Calculated properties

| Compound | Symmetry | Case | Theory | Remark | Result | measured |
|---|---|---|---|---|---|---|
| Ti2TaNbSi8 | Cm | - | DFT (PBEsol) | - | density of states N(E) averaged over approximately EF ± 0.4 eV 0.403 states/eV per atom | - |
| tetragonal AlLa₂NiO₆ | P4/mmm, No. 123 | - | r2SCAN meta-GGA | doubtful | net magnetic moment μ 0.05 Bohr magnetons per atom | - |
| orthorhombic CHf₂Si | Pmmn, No. 59 | - | r2SCAN meta-GGA | doubtful | mean nearest-neighbour (NN) spacing 2.342 Å | - |
| L10 FeNi | P4/mmm, No. 123 | under biaxial strain of +2% in the (001) plane | DFT (PBEsol) | - | density of states N(E) averaged over approximately EF ± 0.2 eV 0.657 states/eV per atom; mean magnitude of the group velocity on the Fermi surface 4.448 10⁵ m/s; spin polarisation of the electronic states near the Fermi level -47.99 %; maximum local spin moment 2.608 Bohr magnetons; ⟨σ∥⟩ (tension positive) 5.688 GPa | unstrained Fe0.5Ni0.5 (alloy, Fm-3m): ordered moment 2.6 μB (for Fe, neutron diffraction and magnetometry) |
| tetragonal AlNbO₄ | I4̄m2, No. 119 | - | DFT (PBEsol) | - | formation energy -2.87 eV/atom | - |
| monoclinic NbO₄Y | P2₁/c, No. 14 | under biaxial strain of -0.5% in the (100) plane | PET-OMAD-S (machine-learned potential) | - | strain energy per atom 0.597 meV per atom; ⟨σ∥⟩ (tension positive) -1.476 GPa | - |
| tetragonal Hf₃NbS₈ | P4̄m2, No. 115 | - | SevenNet-l3i5 (machine-learned potential) | - | average volume per atom 20.4 Å^3/atom | - |
| monoclinic Ge₂N₈Si₃Sn | Pm, No. 6 | - | HSE06@PBE | - | calculated Eg 3.96 eV | - |
| tetragonal Al₂GaN₄Y | I4/mmm, No. 139 | - | DFT (PBE) | - | calculated smallest valence-to-conduction band gap at the same k-point 1.699 eV | - |
| tetragonal Co₂FePd | P4mm, No. 99 | +3.6% biaxial strain in (110), no Poisson relaxation | PET-OMat-S (machine-learned potential) | - | strain energy per atom 34.21 meV per atom; ⟨σ∥⟩ (tension positive) 11.54 GPa | - |
| BaMn2As4 | Fddd | - | DFT (PBE) | - | average volume per atom 22.2 Å^3/atom | - |
| rutile O₂V | P4₂/mnm, No. 136 | - | r2SCAN meta-GGA | doubtful | maximum local spin moment 0.888 Bohr magnetons | - |
| SnMnFe3O7 | P63 | - | PBE+U | - | formation energy -1.65 eV/atom | - |
| cubic AlFeLa₂O₆ | Fm3̄m, No. 225 | at p = 2.5 GPa | r2SCAN meta-GGA | - | net magnetic moment μ 0.50 Bohr magnetons per atom | - |
| rhombohedral N₂TiZr | R3̄m, No. 166 | - | DFT (PBEsol) | doubtful: it includes the strain energy of another functional's geometry | formation energy -1.92 eV/atom | - |
| tetragonal Pb₄SSe₃ | P4/mmm, No. 123 | -4.5% strain applied along the [001] axis | DFT (PBE) | doubtful | strain energy per atom 27.06 meV per atom | - |
| rhombohedral F₆PbPt | R3̄m, No. 166 | - | SevenNet-0 (machine-learned potential) | - | formation energy -1.73 eV/atom | - |
| monoclinic O₄SiSn | P2₁/c, No. 14 | under biaxial strain of +2.4% in the (001) plane | DFT (PBEsol) | - | hole conductivity effective mass (directional harmonic mean) 1.480 m₀; strain energy per atom 12.47 meV per atom; ⟨σ∥⟩ (tension positive) 8.411 GPa | - |
| Sb₂SnTe₄ | - | sheet | HSE06@PBE | - | calculated smallest valence-to-conduction band gap at the same k-point 0.944 eV | - |
| monoclinic AsHLiO₁₀P₃ | C2, No. 5 | - | HSEsol | - | calculated Eg 5.90 eV | - |
| trigonal MgO₂Zn | P3m1, No. 156 | - | DFT (PBEsol) | - | me* 0.26 m₀ | - |
| hexagonal AuIn₄Ni₇ | P6̄m2, No. 187 | - | PW91 | - | density of states N(E) averaged over approximately EF ± 0.4 eV 0.669 states/eV per atom | - |
| tetragonal BrCs₂I₅Ti | I4mm, No. 107 | - | r2SCAN meta-GGA | doubtful | me* 1.69 m₀ | - |
| rhombohedral Cd₂MgO₄Zn | R3m, No. 160 | - | CHGNet 0.3.0 (machine-learned potential) | without LO-TO splitting | highest Γ-point phonon frequency 524 cm^-1 | - |